DFT results

- AlTa2N3 (space group P63/mmc), (10-11) surface: DFT (r2SCAN) surface formation energy 2.8 J/m²